hexagonal Al₂CoSn [P6₃/mmc, No. 194] | r2SCAN | calculated band gap E_g 0.00 eV
orthorhombic Cu₃SbTe₄ [Fmm2, No. 42], I-4 configuration | PBEsol | calculated band gap E_g 0.00 eV